Crystal	Symmetry	System	Functional	Remark	Result
α-CsHF2	I4/mcm	neutral Cu interstitial, 32-atom cell, from the pure elements	DFT-PBE	doubtful: it includes the strain energy of another functional's geometry	energy of formation 3.4 eV
VPb2YO6 (010)	Amm2, #38	6.2 Å thick layer	vdW-DF	-	calculated Eg 2.3 eV